When the gas-phase reaction e + Si(SH)2 → SH⁺ + Si(SH) + 2e is calculated with ωB97M-V//ωB97X-D3(BJ) (remark: not checked against measurements), the thermochemical reaction threshold ΔE(0 K) is 14.00 eV.